{"formula": "NdAg5As2", "sg": "P4/nmm", "xc": "the learned potential PET-OMat, at its own relaxed structure and not DFT's", "volume in a learned potential, at its own relaxed structure [Å³ per atom]": 19.88, "formation energy in a learned potential, at its own relaxed structures [eV per atom]": -0.374, "energy above rivals in a learned potential, at its own relaxed structures [meV per atom]": 11}
{"formula": "Cs2NiSnCl6", "sg": "Fm-3m", "xc": "the learned potential PET-OMATPES, at its own relaxed structure and not DFT's", "volume in a learned potential, at its own relaxed structure [Å³ per atom]": 28.42, "formation energy in a learned potential, at its own relaxed structures [eV per atom]": -1.597, "energy above rivals in a learned potential, at its own relaxed structures [meV per atom]": 36}
{"formula": "K3B2F9", "sg": "P-1", "xc": "the learned potential PET-MAD, at its own relaxed structure and not DFT's", "volume in a learned potential, at its own relaxed structure [Å³ per atom]": 14.97, "formation energy in a learned potential, at its own relaxed structures [eV per atom]": -3.169, "energy above rivals in a learned potential, at its own relaxed structures [meV per atom]": 58}
{"formula": "KPd₃Se₃", "sg": "Cmmm", "xc": "the learned potential PET-MAD, at its own relaxed structure and not DFT's", "volume in a learned potential, at its own relaxed structure [Å³ per atom]": 25.83, "formation energy in a learned potential, at its own relaxed structures [eV per atom]": -0.603, "energy above rivals in a learned potential, at its own relaxed structures [meV per atom]": 39}
{"formula": "RhZnGe", "sg": "P4/nmm", "xc": "the learned potential PET-MAD, at its own relaxed structure and not DFT's", "volume in a learned potential, at its own relaxed structure [Å³ per atom]": 15.50, "formation energy in a learned potential, at its own relaxed structures [eV per atom]": -0.418, "energy above rivals in a learned potential, at its own relaxed structures [meV per atom]": 14}
{"formula": "RbPd₂H₂", "sg": "P4/mbm", "xc": "the learned potential PET-MAD, at its own relaxed structure and not DFT's", "volume in a learned potential, at its own relaxed structure [Å³ per atom]": 17.06, "formation energy in a learned potential, at its own relaxed structures [eV per atom]": -0.227, "energy above rivals in a learned potential, at its own relaxed structures [meV per atom]": 17}
{"formula": "BaPd₄Ge", "sg": "Cmcm", "xc": "the learned potential PET-MAD, at its own relaxed structure and not DFT's", "volume in a learned potential, at its own relaxed structure [Å³ per atom]": 19.04, "formation energy in a learned potential, at its own relaxed structures [eV per atom]": -0.527, "energy above rivals in a learned potential, at its own relaxed structures [meV per atom]": 85}
{"formula": "Ho₄IrAu", "sg": "I422", "xc": "the learned potential PET-OMat, at its own relaxed structure and not DFT's", "volume in a learned potential, at its own relaxed structure [Å³ per atom]": 24.79, "formation energy in a learned potential, at its own relaxed structures [eV per atom]": -0.594, "energy above rivals in a learned potential, at its own relaxed structures [meV per atom]": 126}
{"formula": "RbCu₂C₃N₃", "sg": "Cm", "xc": "the learned potential PET-MAD, at its own relaxed structure and not DFT's", "volume in a learned potential, at its own relaxed structure [Å³ per atom]": 19.70, "formation energy in a learned potential, at its own relaxed structures [eV per atom]": 0.073, "energy above rivals in a learned potential, at its own relaxed structures [meV per atom]": 238}
{"formula": "Ba₃Sc₄O₉", "sg": "I4/mmm", "xc": "the learned potential PET-MAD, at its own relaxed structure and not DFT's", "volume in a learned potential, at its own relaxed structure [Å³ per atom]": 15.34, "formation energy in a learned potential, at its own relaxed structures [eV per atom]": -3.511, "energy above rivals in a learned potential, at its own relaxed structures [meV per atom]": 34}
{"formula": "Li₅GeO₄", "sg": "P-1", "xc": "the learned potential PET-MAD, at its own relaxed structure and not DFT's", "volume in a learned potential, at its own relaxed structure [Å³ per atom]": 11.81, "formation energy in a learned potential, at its own relaxed structures [eV per atom]": -1.903, "energy above rivals in a learned potential, at its own relaxed structures [meV per atom]": 153}
{"formula": "Hf₆Os₈Ir₈Si₇", "sg": "Fm-3m", "xc": "the learned potential PET-MAD, at its own relaxed structure and not DFT's", "volume in a learned potential, at its own relaxed structure [Å³ per atom]": 15.04, "formation energy in a learned potential, at its own relaxed structures [eV per atom]": -0.688, "energy above rivals in a learned potential, at its own relaxed structures [meV per atom]": 112}